DFT results

Formula & Space group & Method & Result \\
\hline
ordered Mg$_{0.125}$Zn$_{0.875}$O & #8 & DFT-r2SCAN & per-atom electron population of the occupied Zn(3d) states 9.9; occupied Zn 3d band center relative to the valence band maximum -4.51 eV; per-atom electron population of the occupied O(2p) states 5.4; occupied O 2p band center relative to the valence band maximum -2.93 eV \\
Zr$_4$Ga$_2$CN & #164 & DFT-r2SCAN & per-atom electron population of the occupied Zr(4d) states 2.8; centre of gravity of the occupied Zr 4d states with respect to the Fermi energy -2.65 eV; per-atom electron population of the occupied Ga(4s) states 1.2; centre of gravity of the occupied Ga 4s states with respect to the Fermi energy -5.97 eV; per-atom electron population of the occupied Ga(4p) states 2.2; centre of gravity of the occupied Ga 4p states with respect to the Fermi energy -2.12 eV \\
Cu-Au-Zn compound Cu$_2$Au$_6$Zn & #12 & DFT-r2SCAN & per-atom electron population of the occupied Cu(3d) states 9.8; centre of gravity of the occupied Cu 3d states with respect to the Fermi energy -2.44 eV; per-atom electron population of the occupied Au(5d) states 9.8; centre of gravity of the occupied Au 5d states with respect to the Fermi energy -4.69 eV; per-atom electron population of the occupied Zn(3d) states 10; centre of gravity of the occupied Zn 3d states with respect to the Fermi energy -7.76 eV \\
potassium lithium indium arsenide (K$_2$LiInAs$_2$) & #64 & r2SCAN+rVV10 & per-atom electron population of the occupied K(3p) states 6.0; occupied K 3p band center relative to the valence band maximum -14.55 eV; per-atom electron population of the occupied In(5s) states 1.1; occupied In 5s band center relative to the valence band maximum -5.75 eV; per-atom electron population of the occupied In(5p) states 1.9; per-atom electron population of the occupied As(4s) states 1.6 \\